{"formula": "K2Cs3Cl5", "sg": "P4/mmm, #123", "case": "(110) surface, 5.7 Å thick layer", "xc": "DFT-PBE", "⟨d_NN⟩ [Å]": 3.316, "slab thickness between the outermost nuclei [Å]": 3.025, "closest atom–atom distance [Å]": 3.153}
{"formula": "MoTaSe3Te", "sg": "P3m1, #156", "xc": "DFT-PBE", "remark": "doubtful", "electronic density of states near the Fermi level (within about 0.4 eV) [states/eV per atom]": 0.420}